First-principles data

Q: What does PET-OMAD-S (machine-learned potential) give for Al₄NAs₂Bi in I4̄?
A: The volume is 20.5 Å³ per atom.

Q: What does DFT-PBEsol give for HgSnS in P3m1?
A: The volume is 24.6 Å³ per atom.

Q: What does DFT (r2SCAN) give for Ge₅Sn₃ in R3m?
A: The volume is 27.4 Å³ per atom.

Task: estimate the hybrid DFT (HSE06) result for Mg₂W₃O₈ in P6₃mc (remark: doubtful: the cells may differ in a second way, such as a distortion that only some of them made, so their differences needn't come from the stated change).
Answer: volume 11.5 Å³ per atom